DFT results

Within DFT-r2SCAN, the (111) surface of YV2Al20 [Fd-3m] (ending in 3 Al over 3 Al and 6 Al) is found to have an E_vac − EF of 4.47 eV.

The (100) surface plane of Co2GdBaO5 [P4/mmm, tetragonal] (top layer Co2O3, then BaGdO2) was studied in DFT-r2SCAN, where its E_vac − EF equals 5.11 eV.

The (111) surface of TiFe [Pm-3m] (ending in half a plane of Fe over Ti) was studied in DFT-r2SCAN, where its E_vac − EF equals 3.71 eV.

In experiments on Cr (Im-3m), the work function is 4.45 eV (approximate, photoelectric threshold). The (111) surface plane of A15 Cr (top layer half a layer of Cr, then Cr) was studied in DFT-r2SCAN, where its E_vac − EF equals 4.26 eV.

Within DFT-r2SCAN, the (10-11) surface plane of In2AuPd [P-3m1, trigonal] (top layer Pd, then In) is found to have an E_vac − EF of 4.20 eV.

Within DFT-r2SCAN, the (001) surface of IrIn3 [P42/mnm] (ending in In over IrIn) is found to have an E_vac − EF of 4.42 eV.

The (20-1) surface of Bi3Se2S2 [C2/m] (ending in BiSe over S) was studied in r2SCAN+rVV10, where its E_vac − EF equals 3.89 eV.

Within DFT-r2SCAN, the (010) surface plane of Ga4Au2Sc3 [C2/m, monoclinic] (top layer Ga4Au2Sc3, then Ga4Au2Sc3) is found to have an E_vac − EF of 4.34 eV.

The (110) surface plane of ZrSc3N4 [Cmmm, orthorhombic] (top layer half a layer of Sc, then 2 N) was studied in DFT-r2SCAN, where its E_vac − EF equals 3.38 eV.

Within DFT-r2SCAN, the (001) surface of Ba2IrCuAl4 [Amm2] (ending in half a plane of Ba over Ba, 2 Al and Ir) is found to have an E_vac − EF of 2.23 eV.

The (112) surface plane of AgTe2Se [I4mm, tetragonal] (top layer AgTe, then TeSe) was studied in r2SCAN+rVV10, where its E_vac − EF equals 4.90 eV.

Within DFT-r2SCAN, the (10-11) surface plane of InMg3 [P63/mmc, hexagonal] (top layer MgIn, then 2 Mg) is found to have an E_vac − EF of 3.88 eV.